## hexagonal β-CuCNS, +1% (10-10) biaxial strain
HSE06+BSE results
refractive index at 589 nm with excitons: 2.384

## silver aluminum disulfide [No. 156], -0.8% (11-20) biaxial strain
HSE06+BSE results
refractive index at 589 nm with excitons: 2.985
experimental value: unstrained AgAlS2 (chalcopyrite, I-42d): refractive index 2.3

## MgInBr2Cl [No. 123]
HSE06+BSE results
refractive index at 589 nm with excitons: 2.427

## ScSbGa2O6 [No. 27]
HSE06+BSE results
refractive index at 589 nm with excitons: 2.223

## Sn3GeO8 [P-4m2], at 2.5 GPa
HSE06+BSE results
refractive index at 589 nm with excitons: 1.956

## MgO [P63mc]
HSE06+BSE results
refractive index at 589 nm with excitons: 1.792
experimental value: MgO (Fm-3m): refractive index 1.736 (mean index)

## SrHfO3 [C2/m]
HSE06+BSE results
refractive index at 589 nm with excitons: 2.025

## Ga2Sc2BN5 [No. 44]
HSE06+BSE results
refractive index at 589 nm with excitons: 2.537

## yttrium scandate [No. 74]
G0W0+BSE results
refractive index at 589 nm with excitons: 2.080

## ordered Mg0.2Zn0.8O [No. 139]
HSE06+BSE results
refractive index at 589 nm with excitons: 2.103

## BaSr3O4 [Pm-3m], +2% biaxial strain in the (001) plane
HSE06+BSE results
refractive index at 589 nm with excitons: 2.012

## NaCaTeI [No. 160]
HSE06+BSE results
refractive index at 589 nm with excitons: 2.443

## HP3-silicon disulfide, +0.8% (100) biaxial strain
HSE06+BSE results
refractive index at 589 nm with excitons: 2.500

## Ga2Ge2O7 [No. 12], keeping the Sc2Ge2O7 lattice
HSE06+BSE results
refractive index at 589 nm with excitons: 2.084

## LiScSn2O6 [No. 146], +2.4% [0001] uniaxial strain
HSE06+BSE results
refractive index at 589 nm with excitons: 2.059

## lanthanum indate [No. 11]
HSE06+BSE results
refractive index at 589 nm with excitons: 2.068

## lutetium oxyiodide [No. 129]
HSE06+BSE results
refractive index at 589 nm with excitons: 2.436

## BaSrMgB2O6 [No. 8]
HSE06+BSE results
refractive index at 589 nm with excitons: 1.879

## YLuO3 [No. 62], +4.5% (001) biaxial strain
HSE06+BSE results
refractive index at 589 nm with excitons: 2.090

## lanthanum yttrium oxide [No. 164], P = 5 GPa
G0W0+BSE results
refractive index at 589 nm with excitons: 2.166

## ordered Sc0.25Ga0.5Al0.25N [No. 111]
HSE06+BSE results
refractive index at 589 nm with excitons: 2.547

## barium monoaluminate [No. 5], ε = -3.6% along [001], all other strain components zero
HSE06+BSE results
refractive index at 589 nm with excitons: 1.803
experimental value: unstrained BaAl2O4 (P63): refractive index 1.683 (at 589 nm)

## Sr4SiGeO8 [F222], +0.75% shear strain between [100] and [001]
HSE06+BSE results
refractive index at 589 nm with excitons: 1.804

## CdBeSSe [No. 31], +1.6% (001) biaxial strain
HSE06+BSE results
refractive index at 589 nm with excitons: 2.691

## phosphonium bromide [No. 129]
HSE06+BSE results
refractive index at 589 nm with excitons: 2.203

## Ac2O3 [P-3m1], at 8 GPa
HSE06+BSE results
refractive index at 589 nm with excitons: 2.221

## Mg4ZnO5 [I4/m]
HSE06+BSE results
refractive index at 589 nm with excitons: 1.885

## ordered Mg0.5Cd0.25Zn0.25O [No. 166], P = 5 GPa
HSE06+BSE results
refractive index at 589 nm with excitons: 2.015

## lead hafnate [No. 8]
G0W0+BSE results
refractive index at 589 nm with excitons: 2.566

## Ba3Ga3Ge2SbO14 [P321]
HSE06+BSE results
refractive index at 589 nm with excitons: 1.909

## gallium(III) nitride [No. 136]
HSE06+BSE results
refractive index at 589 nm with excitons: 2.485
experimental value: GaN (wurtzite, P63mc): refractive index 2.4 (at 555 nm, 300 K)

## Mg2ZnO3 [No. 36]
HSE06+BSE results
refractive index at 589 nm with excitons: 1.867